- the first transition state in the aqueous cleavage of the Ga-N bond of Ga(OH)2(H2O)-NHGa(OH)2(H2O) (a cluster model of GaN) by H2PO4⁻, 3 further explicit waters, etchant at 1 mol/L, a path on which the metal first binds the new group; at this point: Ga-O forms: ωB97M-V/SMD//B3LYP-D4 WBI of the forming Ga–O bond 0.20